crystal, symmetry, system, theory, remark, electron work function [eV]
AgMgF4 (001) surface, No. 14, slab thickness = 5.4 Å, r2SCAN+SOC, -, 7.10
HfNb2C3, P-3m1, "(10-10) surface, 11.0 Å film", MS-PBEl, -, 4.02
LuCuAl, P-62m, "(10-10) surface, 12.1 Å film", r2SCAN+SOC, -, 3.44
ZrNi2Cu, I4/mmm, "(100) surface, 3.8 Å film", DFT (PBEsol), -, 3.96
MoPt2, Immm, "(110) surface, 6.8 Å film", DFT (PBEsol), -, 5.22
Ni5Cr (101) surface, No. 123, slab thickness = 9.5 Å, HSE06 hybrid DFT, doubtful, 4.09
CuCoRhIr (11-20) surface, No. 156, slab thickness = 4.0 Å, HSE06 hybrid DFT, doubtful, 4.16
Ir4Sc2Mg2B (101) surface, No. 139, slab thickness = 4.7 Å, HSE12s, -, 4.32
Zn4Ag (001) surface, No. 71, slab thickness = 13.6 Å, OFR2, -, 4.08
Ir4Ru (10-11) surface, No. 166, slab thickness = 9.3 Å, r2SCAN meta-GGA, -, 5.23
InPt2Ba (10-10) surface, No. 194, slab thickness = 12.0 Å, HSE06 hybrid DFT, -, 3.38
MoNb2Te6, No. 12, "two-dimensional (2D) nanosheet, thickness of 2 layers", r2SCAN+D3(BJ), -, 4.87
rhombohedral Ni3Se2 (10-10) surface, -, slab thickness = 8.6 Å, DFT (PBEsol), -, 4.92
Mo2V9 (110) surface, No. 12, slab thickness = 11.9 Å, r2SCAN+SOC, -, 4.11
Y2ZnAl, Fm-3m, "(110) surface, 5.0 Å film", r2SCAN+D3(BJ)-ATM+SOC, -, 3.37
Hf4FeSi, P4/mcc, "(101) surface, 8.2 Å film", r2SCAN+rVV10, -, 3.93